We ran AM05 on La<sub>4</sub>Se<sub>3</sub>S<sub>2</sub>O<sub>2</sub> in Amm2, no. 38 (remark: doubtful) and found that its hole mass (harmonic mean over directions) is 1.220 m_e.
When SnAl7 in P4/mmm is calculated with GGA-PBE, the formation energy is 0.10 eV/atom.
We ran HSE06@PBE on monoclinic InGaAl2P4 in Pm (+0.75% axial strain in the [010] direction) and found that its calculated band gap is 2.22 eV.
When HfZr3S8 in Pm is calculated with GGA-PBE, the calculated smallest direct gap is 1.227 eV.
When Ga<sub>3</sub>Al<sub>2</sub>AsSb<sub>4</sub> in Imm2, no. 44 is calculated with GGA-PBEsol, the longest distance from Sb to its first shell of neighbours is 2.655 Å.
We ran r²SCAN on ZrHfN in Pmn2<sub>1</sub>, no. 31 (remark: doubtful: it includes the strain energy of another functional's geometry) and found that its formation energy is -1.42 eV/atom.
We ran GGA-PBEsol on CdZnO2 in R3m and found that its formation energy is -1.20 eV/atom.
When EuGe2-type BaSi<sub>2</sub> is calculated with PBE+SOC, the density of states within about 0.2 eV of the Fermi level is 0.383 states/eV per atom and the mean Fermi velocity is 5.695 10⁵ m/s.
When Ta<sub>4</sub>WN<sub>5</sub> in P-6m2, no. 187 is calculated with r²SCAN, the volume is 10.7 Å³/atom.
We ran PW91 on TaNb<sub>2</sub>C<sub>3</sub> in Immm, no. 71 (biaxially strained by -1% in the (001) plane) and found that its density of states within about 0.2 eV of the Fermi level is 0.335 states/eV per atom, its energy relative to the unstrained cell is 4.492 meV/atom and its mean in-plane stress, positive in tension is -6.607 GPa.
We ran MACE-MPA-0 (machine-learned potential) on V<sub>6</sub>PtPd in P4/mmm, no. 123 (biaxially strained by -1% in the (001) plane) and found that its energy relative to the unstrained cell is 1.245 meV/atom and its mean in-plane stress, positive in tension is -1.422 GPa.
We ran DFT-LDA on Hg3NF3 in Pm-3m and found that its density of states within about 0.2 eV of the Fermi level is 0.112 states/eV per atom, its shear modulus (Hill average) is 19.23 GPa, its Young's modulus (Hill average) is 54.60 GPa, its elastic constant C11 is 166.0 GPa, its elastic constant C12 is 87.27 GPa and its elastic constant C44 is 11.36 GPa.
When InC in P6<sub>3</sub>/mmc, no. 194 is calculated with r²SCAN, the density of states within about 0.2 eV of the Fermi level is 0.470 states/eV per atom and the mean Fermi velocity is 6.424 10⁵ m/s.
When HfZr<sub>2</sub>N<sub>3</sub> in P2<sub>1</sub>/m, no. 11 (+1.5% uniaxial deformation along [100]) is calculated with GGA-PBE, the lattice constant a is 5.696 Å, the lattice constant b is 3.222 Å, the lattice constant c is 7.889 Å, the density is 9.242 g/cm³, the mean distance to the nearest neighbour is 2.266 Å and the shortest distance from Zr to its first shell of neighbours is 2.292 Å.
We ran GGA-PBEsol on Au2In in P63/mmc and found that its volume is 18.6 Å³/atom.
When α-Ta2C in P-3m1 (+2% biaxial strain in the (0001) plane, other dimensions held) is calculated with GGA-PBEsol (remark: without LO-TO splitting), the highest zone-center phonon frequency is 633 cm-1.